Simulation summary

r2SCAN with HSE06 band edges run on YMo2SbO9 in C2/c, Cr atom occupying a Mo lattice site, 8f lattice site located at 0.25, 0.19, 0.7 (remark: further charges may be stable) finished: (0/-1) thermodynamic transition level above the valence band edge = 3.04 eV, (0/-1) thermodynamic transition level below the conduction band edge = 1.18 eV, (-1/-2) thermodynamic transition level above the valence band edge = 3.56 eV, (-1/-2) thermodynamic transition level below the conduction band edge = 0.67 eV
hybrid DFT (HSE06) run on tetragonal rutile SnO2, Ga atom occupying a Sn lattice site adjacent to a Zn atom occupying a Sn lattice site (remark: the host may rearrange around Ga_Sn–Zn_Sn(0); the host may rearrange around Ga_Sn–Zn_Sn(-1)) finished: (0/-1) thermodynamic transition level above the valence band edge = 1.27 eV, (0/-1) thermodynamic transition level below the conduction band edge = 1.57 eV
hybrid DFT (HSE06) run on Ca3Al2P4 in C2/c, H interstitial finished: (+1/-1) thermodynamic transition level above the valence band edge = 1.18 eV, (+1/-1) thermodynamic transition level below the conduction band edge = 0.75 eV
hybrid DFT (HSE06) run on monoclinic HfO2 in P21/c, Ca on Hf's site next to W on Hf's site finished: (0/-1) thermodynamic transition level above the valence band edge = 3.32 eV, (0/-1) thermodynamic transition level below the conduction band edge = 2.36 eV, (-1/-2) thermodynamic transition level above the valence band edge = 3.98 eV, (-1/-2) thermodynamic transition level below the conduction band edge = 1.71 eV, (-2/-3) thermodynamic transition level above the valence band edge = 5.39 eV, (-2/-3) thermodynamic transition level below the conduction band edge = 0.30 eV
r2SCAN with HSE06 band edges run on tetragonal PbTiO3 in P4mm, Cr interstitial (remark: further charges may be stable) finished: (+6/+4) thermodynamic transition level above the valence band edge = 0.12 eV, (+6/+4) thermodynamic transition level below the conduction band edge = 2.94 eV, (+4/+3) thermodynamic transition level above the valence band edge = 0.25 eV, (+4/+3) thermodynamic transition level below the conduction band edge = 2.81 eV, (+3/+2) thermodynamic transition level above the valence band edge = 0.85 eV, (+3/+2) thermodynamic transition level below the conduction band edge = 2.21 eV
r2SCAN with HSE06 band edges run on CaCuAs in P6_3/mmc, missing As atom (remark: further charges may be stable) finished: (+1/0) thermodynamic transition level above the valence band edge = 0.49 eV, (+1/0) thermodynamic transition level below the conduction band edge = 0.02 eV
hybrid DFT (HSE06) run on CdI2-type ZrSe2, N atom occupying a Se lattice site finished: (0/-1) thermodynamic transition level above the valence band edge = 0.00 eV, (0/-1) thermodynamic transition level below the conduction band edge = 0.96 eV
r2SCAN with HSE06 band edges run on MgBeSe2 in I-42d, N atom occupying a Se lattice site (remark: further charges may be stable) finished: (0/-1) thermodynamic transition level above the valence band edge = 0.87 eV, (0/-1) thermodynamic transition level below the conduction band edge = 2.78 eV
hybrid DFT (HSE06) run on Al5C3N in P6_3mc, Si atom occupying a N lattice site (remark: further charges may be stable) finished: (0/-1) thermodynamic transition level above the valence band edge = 0.33 eV, (0/-1) thermodynamic transition level below the conduction band edge = 1.30 eV
DD-RSH-CAM run on MgZn2Se3 in Cc, Al on Zn's site, site 4a at 0.0 0.42 0.0 finished: (+1/0) thermodynamic transition level above the valence band edge = 3.48 eV, (+1/0) thermodynamic transition level below the conduction band edge = 0.03 eV
r2SCAN with HSE06 band edges run on Sr7GeN6 in Pbcn, Ge self-interstitial finished: (+4/+2) thermodynamic transition level above the valence band edge = 0.49 eV, (+4/+2) thermodynamic transition level below the conduction band edge = 1.66 eV, (+2/+1) thermodynamic transition level above the valence band edge = 1.32 eV, (+2/+1) thermodynamic transition level below the conduction band edge = 0.84 eV, (-1/-2) thermodynamic transition level above the valence band edge = 2.08 eV, (-1/-2) thermodynamic transition level below the conduction band edge = 0.08 eV
r2SCAN with HSE06 band edges run on rhombohedral perovskite LaAlO3, missing Al atom (remark: further charges may be stable) finished: (+3/+1) thermodynamic transition level above the valence band edge = 0.47 eV, (+3/+1) thermodynamic transition level below the conduction band edge = 4.84 eV, (+1/-2) thermodynamic transition level above the valence band edge = 1.04 eV, (+1/-2) thermodynamic transition level below the conduction band edge = 4.27 eV, (-2/-3) thermodynamic transition level above the valence band edge = 1.14 eV, (-2/-3) thermodynamic transition level below the conduction band edge = 4.17 eV
DD-RSH-CAM run on CaZrGeO5 in P-1, Nb atom occupying a Zr lattice site, position 1a, x/a = 0, y/b = 0, z/c = 0 finished: (+1/0) thermodynamic transition level above the valence band edge = 4.70 eV, (+1/0) thermodynamic transition level below the conduction band edge = 2.62 eV, (-2/-3) thermodynamic transition level above the valence band edge = 6.96 eV, (-2/-3) thermodynamic transition level below the conduction band edge = 0.37 eV
hybrid DFT (HSE06) run on chalcopyrite BeSiAs2, H interstitial finished: (+1/-1) thermodynamic transition level above the valence band edge = 0.90 eV, (+1/-1) thermodynamic transition level below the conduction band edge = 0.76 eV
r2SCAN with HSE06 band edges run on ZrTiO4 in P2/c, interstitial Ti (remark: further charges may be stable) finished: (+4/+3) thermodynamic transition level above the valence band edge = 3.21 eV, (+4/+3) thermodynamic transition level below the conduction band edge = 1.54 eV, (+3/+2) thermodynamic transition level above the valence band edge = 3.43 eV, (+3/+2) thermodynamic transition level below the conduction band edge = 1.32 eV, (+2/+1) thermodynamic transition level above the valence band edge = 3.64 eV, (+2/+1) thermodynamic transition level below the conduction band edge = 1.10 eV
hybrid DFT (HSE06) run on stibiocolumbite (NbSbO4), Nb on the Sb site finished: (+2/+1) thermodynamic transition level above the valence band edge = 2.54 eV, (+2/+1) thermodynamic transition level below the conduction band edge = 1.19 eV, (+1/0) thermodynamic transition level above the valence band edge = 2.69 eV, (+1/0) thermodynamic transition level below the conduction band edge = 1.04 eV